Calculated properties

At the DFT-PBE level, the (001) surface of PdAs2 (Pa-3) (6.1 Å film) (remark: doubtful: the gap is so narrow that the bands may be crossed or inverted) shows a calculated band gap of 0.05 eV.